* Sc2Ir5Ge (Pbam): r2SCAN meta-GGA electronic density of states at the Fermi level N(EF) 0.25 per eV per atom
* Ti2PdAuAl2 (P-6m2): r2SCAN meta-GGA electronic density of states at the Fermi level N(EF) 0.44 per eV per atom
* Ti4ON3 (Pm-3m): r2SCAN meta-GGA electronic density of states at the Fermi level N(EF) 0.47 per eV per atom
* Ti3Ni2RhGa3 (P-62m): r2SCAN meta-GGA electronic density of states at the Fermi level N(EF) 0.45 per eV per atom
* Sc3IrGa2AlGe2 (Amm2): r2SCAN meta-GGA electronic density of states at the Fermi level N(EF) 0.26 per eV per atom
* Fe2NiPdN (P4/mmm): r2SCAN meta-GGA electronic density of states at the Fermi level N(EF) 0.63 per eV per atom
* Y3Mg11 (Immm): r2SCAN meta-GGA electronic density of states at the Fermi level N(EF) 0.65 per eV per atom
* Pd8CuSb2 (Immm): r2SCAN meta-GGA electronic density of states at the Fermi level N(EF) 0.31 per eV per atom